DFT results

Q: What does r²SCAN with a full core hole give for an O atom (neighbours Zn at 1.99 Å (which has 4 O), Zn at 2.00 Å (4 O), Ga at 2.06 Å (5 O), In at 2.25 Å (5 O); 2.3 Å from the defect) at an O vacancy (charge +2; the missing O was bonded to 1 In, 1 Ga and 2 Zn; nearest metals Zn at 1.8 Å, Zn at 1.8 Å, Ga at 2.7 Å, In at 3.0 Å and Zn at 3.0 Å) in a-InGaZnO4 (cooling rate 3 K/ps) (remark: such values missed their lab check; a learned potential made the glass; includes a lasting rearrangement of the glass)?
A: The change in oxygen K-edge X-ray absorption onset energy from that of the same atom without the defect is -0.05 eV and the O K-edge XAS centroid shift vs. the same atom in the defect-free structure is -0.20 eV.